Simulation summary

LaYSbBi (R3m), selenium-for-antimony substitution, 1 in 7 by LDA -> density of states within about 0.4 eV of the Fermi level 0.193 states/eV per atom
Zr4Co7Ge6 (Im-3m), Ag substituting for Zr, 1 in 8 by r2SCAN -> density of states within about 0.4 eV of the Fermi level 0.436 states/eV per atom